DFT results

Crystal  Space group  Theory  Mean atomic volume [Å3/atom]
W₂AuPd₃  Pmm2, no. 25  EAM (force field)  16